Simulation summary

## Ni2As (P-62m)
DFT-r2SCAN results
ΔEf: -0.2 eV/atom

## Ba2C (No. 12)
DFT-r2SCAN results
ΔEf: 0.5 eV/atom

## wurtzite InN
HSEsol results
ΔEf: 0.0 eV/atom
lab value: formation enthalpy = -4.8 kcal/mol (298 K)

## ZrCoCu (No. 63)
DFT-r2SCAN results
ΔEf: -0.2 eV/atom